DFT results

When an Al atom occupying a Zn lattice site (AlZn) in strontium zinc oxide (space group Pnma, No. 62) is calculated with r2SCAN with HSE06 band edges (remark: further charges may be stable), the transition level above valence band (+1/0) is 3.82 eV and the transition level below conduction band (+1/0) is 0.03 eV.